First-principles data

C-type yttrium oxide, chlorine at the oxygen position (ClO), charge -1, spin 1, about C1 symmetry, nucleus: Y with 5 O at 2.18 to 2.45 Å and 1 Cl at 2.66 Å, with the most spin by DD-PBE0 on HSE06 geometries (remark: hardly checked against measurements for such a metal; the orbital term is left out, and may be large; the isotropic part lacks core polarization) → ⁸⁹Y isotropic hyperfine coupling constant -44.6 MHz, A_dip(⁸⁹Y) (A∥ = A_iso + 2A_dip) -2.47 MHz